First-principles data

Calculations on Co2AlGe (space group P4/mmm) with r²SCAN yield a n(Co 3d) per atom summed over filled states of 8.1, a band center ε_3d − EF of occupied Co states of -2.09 eV, a n(Al 3p) per atom summed over filled states of 2.3, a band center ε_3p − EF of occupied Al states of -4.60 eV, a n(Ge 4s) per atom summed over filled states of 1.3 and a band center ε_4s − EF of occupied Ge states of -10.26 eV.
Calculations on C17H12N2O (space group P-1) with r²SCAN+rVV10 yield a n(N 2p) per atom summed over filled states of 3.5 and a DOS-weighted average of E − E_VBM over occupied N 2p states of -3.54 eV.
Calculations on Ba2HfNbN4 (space group P4mm) with r²SCAN yield a n(Ba 5p) per atom summed over filled states of 5.9, a band center ε_5p − EF of occupied Ba states of -14.45 eV, a n(Hf 5d) per atom summed over filled states of 2.2, a band center ε_5d − EF of occupied Hf states of -4.79 eV, a n(Nb 4d) per atom summed over filled states of 3.2 and a band center ε_4d − EF of occupied Nb states of -5.26 eV.
With r²SCAN, we obtain for La5IrIn (space group P4/mmm) a n(In 5s) per atom summed over filled states of 1.2, a band center ε_5s − EF of occupied In states of -5.26 eV, a n(In 5p) per atom summed over filled states of 2.2 and a band center ε_5p − EF of occupied In states of -1.25 eV.
With r²SCAN, we obtain for Sc2IrPt3Sn4 (space group P-4m2) a n(Sn 5s) per atom summed over filled states of 1.4, a band center ε_5s − EF of occupied Sn states of -8.34 eV, a n(Sn 5p) per atom summed over filled states of 2.9 and a band center ε_5p − EF of occupied Sn states of -3.88 eV.
Calculations on C24H48N2O2 (space group P-1) with r²SCAN+rVV10 yield a n(N 2p) per atom summed over filled states of 3.8 and a DOS-weighted average of E − E_VBM over occupied N 2p states of -4.49 eV.
With r²SCAN+rVV10, we obtain for Na3CeTh2Te6 (space group C2/m) a n(Ce 5d) per atom summed over filled states of 2.0, a n(Ce 4f) per atom summed over filled states of 1.3, a band center ε_4f − EF of occupied Ce states of -0.79 eV, a n(Th 6d) per atom summed over filled states of 2.6, a n(Th 5f) per atom summed over filled states of 0.5 and a band center ε_5f − EF of occupied Th states of -2.74 eV.
Calculations on Sr2Pd2Ga3 (space group C2/m) with r²SCAN yield a n(Pd 4d) per atom summed over filled states of 9.4, a band center ε_4d − EF of occupied Pd states of -3.42 eV, a n(Ga 4s) per atom summed over filled states of 1.3, a band center ε_4s − EF of occupied Ga states of -6.28 eV, a n(Ga 4p) per atom summed over filled states of 2.4 and a band center ε_4p − EF of occupied Ga states of -2.60 eV.
Calculations on ErRh3Si2 (space group Imma) with r²SCAN yield a n(Er 5d) per atom summed over filled states of 1.9, a band center ε_5d − EF of occupied Er states of -2.98 eV, a n(Rh 4d) per atom summed over filled states of 8.4, a band center ε_4d − EF of occupied Rh states of -3.17 eV, a n(Si 3p) per atom summed over filled states of 2.7 and a band center ε_3p − EF of occupied Si states of -4.40 eV.
With r²SCAN, we obtain for Zr3FeRu2 (space group P4/mmm) a n(Zr 4d) per atom summed over filled states of 3.0, a band center ε_4d − EF of occupied Zr states of -2.60 eV, a n(Fe 3d) per atom summed over filled states of 6.9, a band center ε_3d − EF of occupied Fe states of -1.65 eV, a n(Ru 4d) per atom summed over filled states of 7.4 and a band center ε_4d − EF of occupied Ru states of -2.68 eV.
With r²SCAN, we obtain for SrLa2Mg3 (space group P4/mmm) a n(La 5d) per atom summed over filled states of 2.8, a band center ε_5d − EF of occupied La states of -1.12 eV, a n(La 4f) per atom summed over filled states of 0.1 and a band center ε_4f − EF of occupied La states of -0.61 eV.
With r²SCAN, we obtain for MoRhPt2 (space group Pmm2) a n(Mo 4d) per atom summed over filled states of 5.1, a band center ε_4d − EF of occupied Mo states of -3.10 eV, a n(Rh 4d) per atom summed over filled states of 8.2, a band center ε_4d − EF of occupied Rh states of -2.98 eV, a n(Pt 5d) per atom summed over filled states of 8.9 and a band center ε_5d − EF of occupied Pt states of -3.83 eV.
Calculations on Li2CuNbS4 (space group Pmn21) with r²SCAN yield a n(Cu 3d) per atom summed over filled states of 9.7, a DOS-weighted average of E − E_VBM over occupied Cu 3d states of -1.29 eV, a n(Nb 4d) per atom summed over filled states of 3.8, a n(S 3p) per atom summed over filled states of 4.8 and a DOS-weighted average of E − E_VBM over occupied S 3p states of -2.71 eV.
With r²SCAN, we obtain for Ba2PdZn4Ga3 (space group P-4m2) a n(Ga 4s) per atom summed over filled states of 1.6, a band center ε_4s − EF of occupied Ga states of -6.02 eV, a n(Ga 4p) per atom summed over filled states of 3.2 and a band center ε_4p − EF of occupied Ga states of -2.06 eV.
Calculations on K2ThIrO6 (space group Fm-3m) with r²SCAN yield a n(K 3p) per atom summed over filled states of 6.0, a DOS-weighted average of E − E_VBM over occupied K 3p states of -12.49 eV, a n(Th 6d) per atom summed over filled states of 1.5, a DOS-weighted average of E − E_VBM over occupied Th 6d states of -3.26 eV, a n(Th 5f) per atom summed over filled states of 0.7 and a DOS-weighted average of E − E_VBM over occupied Th 5f states of -2.39 eV.
With r²SCAN+rVV10, we obtain for C12H14N4NiO6 (space group P-1) a n(N 2p) per atom summed over filled states of 3.4, a DOS-weighted average of E − E_VBM over occupied N 2p states of -4.80 eV, a n(H 1s) per atom summed over filled states of 0.6 and a DOS-weighted average of E − E_VBM over occupied H 1s states of -6.33 eV.
With r²SCAN, we obtain for Na3B20 (space group Cmmm) a n(B 2p) per atom summed over filled states of 2.4 and a band center ε_2p − EF of occupied B states of -4.56 eV.
Calculations on FeRuRh6 (space group P4/mmm) with r²SCAN yield a n(Fe 3d) per atom summed over filled states of 6.4, a band center ε_3d − EF of occupied Fe states of -3.72 eV, a n(Ru 4d) per atom summed over filled states of 7.1, a band center ε_4d − EF of occupied Ru states of -3.15 eV, a n(Rh 4d) per atom summed over filled states of 8.2 and a band center ε_4d − EF of occupied Rh states of -3.08 eV.
With r²SCAN, we obtain for K3Bi2PaO9 (space group P-3m1) a n(Pa 6d) per atom summed over filled states of 1.7, a DOS-weighted average of E − E_VBM over occupied Pa 6d states of -2.74 eV, a n(Pa 5f) per atom summed over filled states of 1.6, a DOS-weighted average of E − E_VBM over occupied Pa 5f states of -1.70 eV, a n(O 2p) per atom summed over filled states of 4.9 and a DOS-weighted average of E − E_VBM over occupied O 2p states of -1.64 eV.
Calculations on LaY4Au5 (space group P4/mmm) with r²SCAN yield a n(La 5d) per atom summed over filled states of 2.3, a band center ε_5d − EF of occupied La states of -2.19 eV, a n(La 4f) per atom summed over filled states of 0.2, a band center ε_4f − EF of occupied La states of -1.88 eV, a n(Y 4d) per atom summed over filled states of 2.1 and a band center ε_4d − EF of occupied Y states of -2.65 eV.
Calculations on Sr3Mg4Ge4 (space group Immm) with r²SCAN yield a n(Ge 4s) per atom summed over filled states of 1.7, a band center ε_4s − EF of occupied Ge states of -8.54 eV, a n(Ge 4p) per atom summed over filled states of 4.2 and a band center ε_4p − EF of occupied Ge states of -2.25 eV.
With r²SCAN+rVV10, we obtain for La4GaTe2Se (space group P2/m) a n(Ga 4p) per atom summed over filled states of 2.3, a band center ε_4p − EF of occupied Ga states of -0.80 eV, a n(Te 5s) per atom summed over filled states of 1.6, a band center ε_5s − EF of occupied Te states of -11.89 eV, a n(Te 5p) per atom summed over filled states of 4.4 and a band center ε_5p − EF of occupied Te states of -3.59 eV.
Calculations on Ca3In2 (space group C2/c) with r²SCAN yield a n(In 5s) per atom summed over filled states of 1.5, a band center ε_5s − EF of occupied In states of -5.24 eV, a n(In 5p) per atom summed over filled states of 3.2 and a band center ε_5p − EF of occupied In states of -1.31 eV.
With r²SCAN, we obtain for Y5Ir4Sn (space group P4/mmm) a n(Y 4d) per atom summed over filled states of 2.1, a band center ε_4d − EF of occupied Y states of -2.84 eV, a n(Ir 5d) per atom summed over filled states of 8.1, a band center ε_5d − EF of occupied Ir states of -2.66 eV, a n(Sn 5s) per atom summed over filled states of 1.4 and a band center ε_5s − EF of occupied Sn states of -7.37 eV.